compound	symmetry	system	theory	remark	result
Au monomer on Pt(111)	-	-	r2SCAN+rVV10	this method missed its lab check on metal adatoms; the program warned about an electronic state	adsorption energy from the free atom (negative if bound) -3.359 eV
wurtzite GaN alloyed with Ca and Si at 16.7% and 16.7% of the cation sites, respectively	-	(0001) growth plane, +2% biaxial strain, one quasi-random Ga₃₂Ca₈Si₈N₄₈ simulation cell, free of domain walls	PBEsol	the same calculation in r2SCAN+rVV10 missed its lab check	piezoelectric constant d33,f of a clamped film (along its normal) 4.57 pm/V
dissociation of IrHCl into IrH and Cl in the gas phase	-	-	CCSD(T)//ωB97X-D3(BJ)	not checked against measurements	bond dissociation energy at 0 K 3.32 eV
ZrO₂:Ba (Pca2₁, 3.12% cation-site substitution, 1.56% of O sites vacant for charge balance)	-	(001) layer under equibiaxial strain of +2%, one Zr₃₁BaO₆₃ special quasi-random cell, domain-wall-free switching with interchange of spacer and polar sublayers	HSE06 on r2SCAN+rVV10 geometries	-	theoretical band gap (at the transition state) 5.15 eV
a-InGaZnO₄ (cooling rate 270 K/ps)	-	In atom (bonded to 5 O; 3.03 Å from the defect) at interstitial H (charge -1; as H on metal; nearest metals Ga at 1.7 Å, Zn at 1.8 Å, Zn at 2.6 Å, In at 3.0 Å and Ga at 3.1 Å)	HSE06 on r2SCAN geometries	such values missed their lab check, which had only other elements; a learned potential made the glass; usually not the lowest form at this charge; the sign means little, as η is near 1	quadrupole coupling C_Q of ¹¹⁵In 230 MHz
amorphous HfO₂ with 6.7×10¹⁴ OH/cm²	-	reaction HfCp2Cl2 → Hf(C5H5)2Cl* + Cl* (HfCp2Cl2 = dichlorobis(cyclopentadienyl)hafnium), cell footprint 1.19 nm², gas pressure set to 10 Pa	transition-state theory on ωB97M-V//r2SCAN+rVV10	r2SCAN+rVV10 missed its lab check on sticking probabilities; a lower path may exist; one patch of a glass that a learned potential made	log10 of the rate constant of the reaction from the adsorbed state in s⁻¹ (250 °C) 5.7
α-Al₂O₃	R-3c	complex formed by N at the O position and a H interstitial (N_O–Hᵢ), charge +1, spin 1/2, about C1 symmetry, nucleus: Al with 5 O at 1.83 to 1.94 Å, 1 N at 1.93 Å and 1 H at 2.06 Å, 1.93 Å from the atom with the most spin	r2SCAN on HSE06 geometries	-	quadrupole coupling eQVzz/h of ²⁷Al -4.22 MHz; net spin on the atom (in its Voronoi cell) -0.001 electrons
HfZrO₄	Pc	C at the O position (C_O), polar orthorhombic phase, Hf and Zr in alternate (001) planes, charge +2, at a 4-fold site of O, C1 symmetry, local vibrational mode: the highest of 2, mainly a stretch of O-C	HSE06 at r2SCAN's lattice	its lab check passed, but had no case like this	harmonic wavenumber 918 cm-1
the reaction TiF* → Ti* + F* on Si-terminated C54-TiSi2(111) precovered with 8.8 Si per nm²	-	1.36 nm² cell	RPBE//rev-vdW-DF2	this method puts whole depositions too far uphill	reaction energy (each species adsorbed separately) 0.75 eV
N vacancy near the interface of SiO₂ deposited on the polar faces of GaN	-	GaN side of interface 1, the Ga-face (0001) of GaN facing SiO₂, 3.9 Å in, 4 Ga neighbours	HISS	one site in one model; not converged with the cell's size; the same calculation in HSE06 missed its lab check	effective correlation energy U (charge +2) -0.08 eV
the gas-phase reaction SbH2(OtBu) → SbH2 + OtBu	-	-	PBE0-D3(BJ)	not checked against measurements	bond dissociation enthalpy at 298 K 254.7 kJ/mol; reaction entropy at 298 K and 1 bar 166 J/(mol K)
OSG (SiCOH) with two methyl groups per three Si atoms (modeled as Si₂₇C₁₈O₄₅H₅₄)	-	one He atom	transition-state theory on rev-vdW-DF2 on r2SCAN+rVV10 geometries	not checked against measurements; the glass is a bond-switching model; uncertain by an order of magnitude or more; a real film may be far more permeable; in some cells the gas only turns or shifts at the saddle, or a lower path may be missing, or what the saddle joins is unconfirmed, or the barrier is only a lower bound for its path	log10 of the permeability in mol/(m s Pa) (dilute gas, 25 °C, median over 5 cells) -14.7; log10 of the permeability in mol/(m s Pa) (dilute gas, 200 °C, median over 5 cells) -13.9; log10 of the permeability in mol/(m s Pa) (dilute gas, 400 °C, median over 5 cells) -13.5